Compound; Symmetry; Case; Theory; Remark; Result
monoclinic hafnium oxide; -; Cu replacing Hf (Cu_{Hf}), net spin 1 μB at charge -2 and 0 μB at charge -3; DD-r2SCAN + one-dimensional multiphonon theory with HSE06 coupling; "other routes probably dominate; such values missed their lab check badly, and real capture can be far faster"; electron capture cross-section σn at room temperature via direct multiphonon emission, defect charge q = -2 before capture 2.2e-22 cm²
reaction Mo(C6H6)2* → Mo(cyclo[CCHCHCHCHCH])(C6H6)* + H* on Mo/N-terminated β-Mo2N(001); -; -; r2SCAN+rVV10//rev-vdW-DF2; the same calculation in rev-vdW-DF2 missed its lab check; "Ea from the adsorbed reactant 0.28 eV; transition-state energy relative to the gas-phase reactant -1.64 eV"
monoclinic ZrO2(-111), hydroxylated (4.5 bridging OH per nm²); -; reaction O-H* + MoOCl4 → O-MoOCl3* + HCl, 1.33 nm² cell, gas at 10 Pa; transition-state theory on r2SCAN+rVV10; "this method missed its lab check on sticking probabilities; a lower path may exist; includes a rearrangement of the surface; the adsorbed product is no minimum"; "log10 of the net rate per site in s⁻¹ at 150 °C, for this reaction in the absence of competing ones 4.2; log10 of the net rate per site in s⁻¹ at 250 °C, for this reaction in the absence of competing ones 4.2; log10 of the net rate per site in s⁻¹ at 350 °C, for this reaction in the absence of competing ones 4.1; log10 of the net rate per site in s⁻¹ at 450 °C, for this reaction in the absence of competing ones 4.1"
the gas-phase dissociation BCl(NEt2) → BCl + NEt2; -; -; B2GP-PLYP-D3(BJ)//ωB97X-D3(BJ); not checked against measurements; BDE at 0 K 3.76 eV
diamond cubic silicon; -; Al–C complex (Al_{Si}–C_{i}), charge 0, C2v symmetry, local vibrational mode: the 3rd highest of 3; PBEsol at r2SCAN's lattice; -; harmonic wavenumber for a supercell of 64 lattice sites with single-k-point sampling 517 cm⁻¹
Mg-substituted NbSi2(10-12) (Si-terminated, one Si → Mg, site depth 4.1 Å); -; -; RPBE on rescaled rev-vdW-DF2 geometries; the same calculation in rev-vdW-DF2 missed its lab check on pure metals; substitution energy of Mg for Si relative to bulk Mg and bulk Si 1.62 eV
zincblende Ge0.5Si0.5; F-43m; Cr replacing Si (Cr_{Si}), ordered model, neutral, 2 unpaired electrons, 1e20 defects/cm³; PBEsol (partly with r2SCAN force constants) + T-matrix and Boltzmann transport; "the same calculation in r2SCAN missed its lab check; leaves out scattering by the defect's spin or reorientation; from a small supercell, whose images affect the defect strongly; the real, disordered material conducts heat much less well"; "lattice thermal conductivity at room temperature with a boundary scattering length of 20 nm 6.99 W/(m K); lattice thermal conductivity at room temperature with a boundary scattering length of 100 nm 13.7 W/(m K); lattice thermal conductivity at room temperature with a boundary scattering length of 1000 nm 24.6 W/(m K)"
adsorption system of SiF2 on hydroxylated Al2O3(0001) (α phase), 15.3 bridging OH nm^-2; -; coverage 0.73 per nm², intact; r2SCAN+rVV10; -; "deformation energy of the substrate 0.54 eV; distortion energy of the adsorbate, E_dist,ads 0.08 eV; adsorbate-surface interaction energy E_int at the adsorbed geometry -2.14 eV; nonlocal correlation contribution to the adsorption energy (dispersion) -0.23 eV; ΔE_ZPE on adsorption 0.05 eV; highest harmonic ν̃ of the adsorbate 753 cm⁻¹"
the gas-phase dissociation SnEt2Cl⁺ → SnEtCl + C2H5⁺; -; -; ωB97M-V//ωB97X-D3(BJ); not checked against measurements; fragmentation energy at 0 K 2.49 eV
ZnO; P63mc; Ag on Zn's site at the I1 stacking fault on (0001), charge -1; r²SCAN; not checked against measurements; "dopant segregation energy at the site closest to the fault plane, taken from the side of the polar fault with the lower dopant energy, negative values meaning segregation is favored -0.002 eV; minimum segregation energy over sites near the planar fault, for the side of the polar fault on which the defect has the lower energy, negative if bound to the fault -0.010 eV"
RuAl; Pm-3m; free-standing 1.2 nm diameter [110] nanowire, 36 atoms per repeat, as Al18Ru18; RPBE on rescaled r2SCAN geometries; not checked against measurements; "energy per atom relative to the bulk crystal at 0 K 0.676 eV/atom; excess energy normalized by the nominal surface area at 0 K 2.39 J/m2"
atomic Al adsorbate/Ru(0001) system; -; -; rev-vdW-DF2; this method missed its lab check; E_f vs. bulk Al -0.83 eV
the gas-phase dissociative electron attachment e⁻ + SnMe2F2 → SnMeF2 + CH3⁻; -; -; PBE0-D3(BJ)//ωB97X-D3(BJ); not checked against measurements; 0 K thermochemical limit for the reaction 2.92 eV
a-InGaZnO4 (cooling rate 3 K/ps); -; Ga atom (bonded to 4 O at 1.81 to 1.84 Å), defect-free, quenched sample 7; LAK on r2SCAN geometries; "such values missed their lab check; a learned potential made the glass"; nuclear quadrupole coupling constant C_Q of ⁷¹Ga -5.6 MHz
hydroxylated bixbyite In2O3(111) slab with 3.4 OH_br per nm² plus 3.4 adsorbed HF per nm²; -; removal of one surface atom as InF3(g), 1.78 nm² cell; rev-vdW-DF2//r2SCAN+rVV10; "not checked against measurements; a rebuilt layer, which a real surface needn't reach; an upper bound"; removal energy at the easiest site found, with any ligands taken from the surface 5.11 eV
gaseous N,N'-diisopropylacetamidine (HiPr-amd); -; N atom (bonded to H and 2 C), isolated molecule; r2SCAN on r2SCAN+rVV10 geometries; -; "ground-state QTAIM charge of N -1.28 e; atoms-in-molecules (AIM) charge on N with the core vacancy present and its charge counted -1.22 e"